Calculated properties

According to HSE, BaCu3O4 [Cmmm] (+1% biaxial strain in the (010) plane) (remark: doubtful) has a total magnetic moment per atom of 0.12 μB/atom. At the DFT-LDA level, Fe3CoNi [No. 63] shows a total magnetic moment per atom of 1.82 μB/atom. According to DFT-LDA, VWS4 [No. 38] has a total magnetic moment per atom of 0.00 μB/atom. At the r²SCAN+rVV10 level, wolframite-type NiMoO4 [P2/c] (+2% biaxial strain in the (010) plane) (remark: not the ground state) shows a total magnetic moment per atom of 0.33 μB/atom. According to GGA-PBEsol, NbCo2Pt [No. 225] has a total magnetic moment per atom of 0.17 μB/atom. At the DFT-LDA level, L12 Fe3Ga [No. 221] (sheared by +4.5% between the [001] and [110] axes) shows a total magnetic moment per atom of 1.74 μB/atom. According to GGA-PBEsol, FeCoB [No. 46] has a total magnetic moment per atom of 0.97 μB/atom. According to r²SCAN, Mg2Sc6FeCo3 [No. 107] has a total magnetic moment per atom of 0.11 μB/atom. At the AM05 level, MnPtF6 [No. 148] shows a total magnetic moment per atom of 0.00 μB/atom. According to LDA+U, Sr2MnZnO2Te2 [No. 8] has a total magnetic moment per atom of 0.00 μB/atom. At the PBEsol0 level, spinel nickel orthogermanate (-1% (001) biaxial strain) shows a total magnetic moment per atom of 0.57 μB/atom. At the HSE03 level, CoPd5 [P-62m] (remark: doubtful: the run may have ended in a false, metastable or unconverged electronic or spin state) shows a total magnetic moment per atom of 0.67 μB/atom. According to DFT-LDA, SrMnCuP2 [I-4m2] (remark: not the ground state) has a total magnetic moment per atom of 0.56 μB/atom. At the r²SCAN level, NiRhF6 [No. 148] (+2.4% (0001) biaxial strain) shows a total magnetic moment per atom of 0.38 μB/atom. At the optB88-vdW+SOC level, CrRh3 [No. 221] shows a total magnetic moment per atom of 0.30 μB/atom. At the r²SCAN level, LaCoGe [No. 129] shows a total magnetic moment per atom of 0.47 μB/atom.